First-principles data

We ran DFT-PBE on CuBiS2 [P4/mmm] (on the lattice of NaBiS2) and found that its average nearest-neighbor distance ⟨d$_{NN}$⟩ is 2.781 Å and its average distance from the Cu site to its 6 nearest neighbors is 2.858 Å.
We ran DFT-PBEsol on ordered Ga$_{0.5}$Al$_{0.5}$Sb [P3m1, no. 156] (+2% biaxial strain parallel to (11-20), zero out-of-plane strain) and found that its average nearest-neighbor distance ⟨d$_{NN}$⟩ is 2.684 Å, its distance from gallium to the closest atom in its first coordination shell is 2.682 Å and its longest Ga bond length in the first coordination shell is 2.701 Å.
We ran DFT-PBEsol on LiMgAuSn [F-43m] (on the lattice of LiMgPdSn) and found that its average nearest-neighbor distance ⟨d$_{NN}$⟩ is 2.783 Å and its average distance from the Au site to its 8 nearest neighbors is 2.783 Å.
When B20 manganese monosilicide (-2.25% biaxial strain parallel to (001), zero out-of-plane strain) is calculated with DFT-PBEsol, the average nearest-neighbor distance ⟨d$_{NN}$⟩ is 2.230 Å, the distance from manganese to the closest atom in its first coordination shell is 2.230 Å and the longest Mn bond length in the first coordination shell is 2.730 Å.
We ran DFT-PBE on TiNbCo$_4$Al$_2$ [P-4m2, no. 115] (+1% biaxial strain parallel to (001), zero out-of-plane strain) and found that its average nearest-neighbor distance ⟨d$_{NN}$⟩ is 2.546 Å, its distance from cobalt to the closest atom in its first coordination shell is 2.546 Å and its longest Co bond length in the first coordination shell is 2.743 Å.
We ran DFT-PBEsol on In$_2$GaP$_3$ [P3m1, no. 156] (+1.5% strain along [0001], no Poisson relaxation) and found that its average nearest-neighbor distance ⟨d$_{NN}$⟩ is 2.460 Å, its distance from phosphorus to the closest atom in its first coordination shell is 2.372 Å and its longest P bond length in the first coordination shell is 2.571 Å.
We ran DFT-PBE on BaMgS2 [R-3m] (on the lattice of SrMgS2) and found that its average nearest-neighbor distance ⟨d$_{NN}$⟩ is 2.741 Å and its average distance from the Ba site to its 6 nearest neighbors is 3.029 Å.
When GaB5As6 [Pmm2] (-3% uniaxial strain along [001], other dimensions held) is calculated with DFT-r2SCAN, the average nearest-neighbor distance ⟨d$_{NN}$⟩ is 2.084 Å, the distance from arsenic to the closest atom in its first coordination shell is 2.036 Å and the longest As bond length in the first coordination shell is 2.300 Å.
We ran rev-vdW-DF2 on MoSTe [P3m1, no. 156] (+1.5% biaxial strain parallel to (0001), zero out-of-plane strain) and found that its average nearest-neighbor distance ⟨d$_{NN}$⟩ is 2.568 Å, its distance from sulfur to the closest atom in its first coordination shell is 2.442 Å and its longest S bond length in the first coordination shell is 2.470 Å.
When Fe$_6$CoPdNi$_2$ [P4mm, no. 99] (+3% strain along [100], no Poisson relaxation) is calculated with DFT-PBEsol, the average nearest-neighbor distance ⟨d$_{NN}$⟩ is 2.480 Å, the distance from cobalt to the closest atom in its first coordination shell is 2.416 Å and the longest Co bond length in the first coordination shell is 2.719 Å.
We ran DFT-PBE on Co$_2$Ir [I4/mmm, no. 139] (fixed Co$_2$Cu cell) and found that its average nearest-neighbor distance ⟨d$_{NN}$⟩ is 2.453 Å and its average distance from the Ir site to its 12 nearest neighbors is 2.552 Å.
We ran DFT-PBE on HfSi2N4 [Pm] (on the lattice of GeSi2N4) and found that its average nearest-neighbor distance ⟨d$_{NN}$⟩ is 1.767 Å and its average distance from the Hf site to its 4 nearest neighbors is 1.974 Å.
When wurtzite aluminum antimonide [P6$_3$mc, no. 186] (+1.5% biaxial strain parallel to (0001), zero out-of-plane strain) is calculated with DFT-PBEsol, the average nearest-neighbor distance ⟨d$_{NN}$⟩ is 2.694 Å, the distance from aluminum to the closest atom in its first coordination shell is 2.694 Å and the longest Al bond length in the first coordination shell is 2.698 Å.
We ran DFT (LDA) on a sheet of HfZrSe4 (+3% uniaxial strain along a shortest lattice vector, other dimensions held) and found that its average nearest-neighbor distance ⟨d$_{NN}$⟩ is 2.640 Å, its thickness excluding van der Waals radii is 3.081 Å, its distance from selenium to the closest atom in its first coordination shell is 2.629 Å and its longest Se bond length in the first coordination shell is 2.668 Å.
When CdZnSSe [R3m] (+1% biaxial strain in the (0001) plane, other dimensions held) is calculated with DFT-PBEsol, the average nearest-neighbor distance ⟨d$_{NN}$⟩ is 2.455 Å, the distance from zinc to the closest atom in its first coordination shell is 2.431 Å and the longest Zn bond length in the first coordination shell is 2.440 Å.
When CrGeTe$_2$ [Pnnm, no. 58] (+1.6% biaxial strain parallel to (001), zero out-of-plane strain) is calculated with DFT-PBE, the average nearest-neighbor distance ⟨d$_{NN}$⟩ is 2.890 Å, the distance from germanium to the closest atom in its first coordination shell is 2.970 Å and the longest Ge bond length in the first coordination shell is 3.020 Å.